DFT results

At the mBJ level, InSbSe3 in R3m ((0001) in-plane biaxial strain of +0.75%) shows a harmonic mean of the directional hole effective masses of 0.635 m0.

According to PBEsol, ordered Ga0.75Al0.25As in P-4m2 ((001) in-plane biaxial strain of -1%) has an average volume per atom of 22.8 A^3/atom.

At the LDA level, Mg3Sb2 in P-3m1 shows a min. optical phonon freq. at Γ (imag. as negative) of 76.06 cm-1.

At the MACE-MPA-0 (machine-learned potential) level, TaMo2Co8Ni in Pmm2 shows an E_f of -0.09 eV/atom.

According to LDA, an atomically thin sheet of TaSnSe4 (remark: doubtful: it includes the strain energy of another functional's geometry) has an E_f of -0.48 eV/atom.

At the WC level, face-centered cubic copper (remark: doubtful) shows an isotropic aggregate VP of 5.287 km/s, a shear sound speed (polycrystalline) of 2.533 km/s and a ΘD (elastic) of 377.8 K. In experiments on it, the longitudinal speed of sound is 5.01 km/s (298 K), the transverse speed of sound is 2.27 km/s (298 K) and the Debye temperature is 343 K (calorimetric, low temperature).

At the CHGNet 0.3.0 (machine-learned potential) level, Heusler TiFe2Sn (+1% (001) biaxial strain, out-of-plane dimension fixed) shows a strain energy of 1.959 meV/atom and an average of the two in-plane principal stresses (tension taken as positive) of 2.065 GPa.

At the PBEsol level, MgZnHf2O6 in R3 shows an elastic tensor component C33 of 225.5 GPa, an elastic tensor component C44 of 49.45 GPa, a Poisson's ratio (Hill) of 0.331, an isotropic aggregate VP of 5.558 km/s, a shear sound speed (polycrystalline) of 2.795 km/s and a ΘD (elastic) of 414.2 K.

According to PET-OMAD-S (machine-learned potential), YScInN3 in P3m1 has an incompressibility of 176 GPa.

At the Stillinger-Weber (force field) level, Hg4CdSeTe4 in I-4 shows an elastic tensor component C44 of 19.55 GPa, a Poisson's ratio (Hill) of 0.337, an isotropic aggregate VP of 2.924 km/s, a shear sound speed (polycrystalline) of 1.452 km/s and a ΘD (elastic) of 151.8 K.

According to PBEsol, Ag3Cu2NiSn2 in Pmm2 has a longest Ni bond length in the first coordination shell of 2.917 Å.

At the SCAN level, Ba2SnPbO6 in P4/mmm shows a computed Eg of 0.00 eV.